Calculated properties

formula; case; theory; remark; result
amorphous InGaO_x (In/Ga = 3/1); "In atom (bonded to 5 O; to 6 O without the defect; 3.13 Å from the defect) at an O vacancy holding two H (charge +2; as one H on metal and a hydroxyl; the missing O was bonded to 4 In; nearest metals In at 2.2 Å, In at 2.2 Å, In at 2.2 Å, In at 2.7 Å and In at 3.8 Å)"; HSE06 on r2SCAN geometries; "such values missed their lab check, which had only other elements; a learned potential made the glass"; ¹¹⁵In NQCC (C_Q) -299 MHz
a-In–Ga–Zn–O with cation ratio In:Ga:Zn = 10:1:1; "In atom (bonded to 5 O; 2.22 Å from the defect) at an O vacancy (charge +2; the missing O was bonded to 2 In and 1 Zn; nearest metals Zn at 1.9 Å, In at 2.2 Å, In at 2.3 Å, In at 3.2 Å and In at 3.5 Å)"; r²SCAN; "such values missed their lab check, which had only other elements; a learned potential made the glass"; "¹¹⁵In NQCC (C_Q) 190 MHz; EFG asymmetry parameter η 0.59"
amorphous In-Zn oxide (In:Zn = 2:1); In atom (bonded to 5 O at 2.07 to 2.16 Å), defect-free, quenched sample 4; r2SCAN with semicore states; "such values missed their lab check, which had only other elements; a learned potential made the glass"; ¹¹⁵In NQCC (C_Q) 221 MHz
a-In2O3; "In atom (bonded to 6 O; 3.95 Å from the defect) at an O vacancy with one H 3.3 Å away (charge -1; as H on metal; the missing O was bonded to 3 In; the metals nearest to the vacant site are In at 1.4 Å, In at 1.9 Å, In at 2.3 Å, In at 3.1 Å and In at 3.8 Å)"; r²SCAN; "such values missed their lab check, which had only other elements; a learned potential made the glass; metals trap two of the electrons, and in HSE06 such forms are almost never as stable as charge +1"; "¹¹⁵In NQCC (C_Q) 22 MHz; EFG asymmetry parameter η 0.41"
a-InGaZnO4; "In atom (bonded to 6 O; 3.20 Å from the defect) at an O vacancy with one H 2.7 Å away (charge -1; as H on metal; the missing O was bonded to 1 In and 3 Zn; the metals nearest to the vacant site are In at 1.4 Å, Zn at 2.2 Å, Zn at 2.4 Å, Zn at 3.0 Å and In at 3.2 Å)"; HSE06 on r2SCAN geometries; "such values missed their lab check, which had only other elements; a learned potential made the glass; metals trap two of the electrons, and in HSE06 such forms are almost never as stable as charge +1; includes a lasting rearrangement of the glass"; ¹¹⁵In NQCC (C_Q) -123 MHz
amorphous In-Zn oxide (In:Zn = 5:1); "In atom (with a share of the trapped electrons; neighbours O at 2.13, 2.14 and 2.15 Å; nearest metal Zn at 2.65 Å; 4.02 Å from the defect) at interstitial H (charge -1; as a hydroxyl; nearest metals In at 2.5 Å, In at 2.6 Å, In at 2.6 Å, In at 2.8 Å and In at 2.9 Å)"; LAK on r2SCAN geometries; "such values missed their lab check, which had only other elements; a learned potential made the glass; it may ionize in a larger cell; metals trap two of the electrons, and in HSE06 such forms are almost never as stable as charge +1"; "¹¹⁵In NQCC (C_Q) -336 MHz; EFG asymmetry parameter η 0.33"
a-In–Ga–Zn–O with cation ratio In:Ga:Zn = 2:3:1; "In atom (bonded to 5 O; to 6 O without the defect; 3.68 Å from the defect) at interstitial H (charge -1; as a hydroxyl; nearest metals Ga at 2.1 Å, Ga at 2.3 Å, In at 2.4 Å, Zn at 2.7 Å and Zn at 3.2 Å)"; HSE06 on r2SCAN geometries; "such values missed their lab check, which had only other elements; a learned potential made the glass; the structure isn't a minimum in HSE06; metals trap two of the electrons, and in HSE06 such forms are almost never as stable as charge +1; the sign means little, as η is near 1"; ¹¹⁵In NQCC (C_Q) 280 MHz
amorphous InGaO_x (In/Ga = 1/1); In atom (bonded to 6 O at 2.05 to 2.57 Å), defect-free, melt-quenched sample 8; LAK on r2SCAN geometries; "such values missed their lab check, which had only other elements; a learned potential made the glass"; ¹¹⁵In NQCC (C_Q) 283 MHz
amorphous In-Ga oxide (In:Ga = 1:2); "In atom (neighbours O at 2.02, 2.07, 2.17, 2.18 and 2.24 Å; nearest metal Ga at 3.08 Å; 3.07 Å from the defect) at an O vacancy (charge +2; the missing O was bonded to 1 In and 2 Ga; nearest metals Ga at 2.4 Å, In at 2.5 Å, Ga at 2.5 Å, In at 3.1 Å and Ga at 3.6 Å)"; r²SCAN; "such values missed their lab check, which had only other elements; a learned potential made the glass; includes a lasting rearrangement of the glass"; "¹¹⁵In NQCC (C_Q) -240 MHz; EFG asymmetry parameter η 0.40"
a-In–Ga–Zn–O with cation ratio In:Ga:Zn = 4:1:1; "In atom (bonded to 6 O; 2.46 Å from the defect) at interstitial H (charge -1; as a hydroxyl; nearest metals In at 2.5 Å, In at 2.5 Å, Zn at 2.5 Å, In at 2.8 Å and In at 3.0 Å)"; r²SCAN; "such values missed their lab check, which had only other elements; a learned potential made the glass; metals trap two of the electrons, and in HSE06 such forms are almost never as stable as charge +1; includes a lasting rearrangement of the glass; the sign means little, as η is near 1"; "¹¹⁵In NQCC (C_Q) -179 MHz; EFG asymmetry parameter η 0.93"
amorphous InZnO_x (In/Zn = 1/2); "In atom (bonded to 5 O; 3.07 Å from the defect) at an O vacancy holding one H (charge +1; as H on metal; the missing O was bonded to 1 In and 3 Zn; nearest metals Zn at 1.7 Å, Zn at 2.0 Å, Zn at 2.3 Å, In at 2.8 Å and In at 3.1 Å)"; LAK on r2SCAN geometries; "such values missed their lab check, which had only other elements; a learned potential made the glass; includes a lasting rearrangement of the glass; the sign means little, as η is near 1"; ¹¹⁵In NQCC (C_Q) 141 MHz
a-In–Ga–Zn–O with cation ratio In:Ga:Zn = 1:3:2; In atom (bonded to 6 O at 2.10 to 2.52 Å), defect-free, melt-quenched sample 8; r2SCAN with semicore states; "such values missed their lab check, which had only other elements; a learned potential made the glass"; ¹¹⁵In NQCC (C_Q) -321 MHz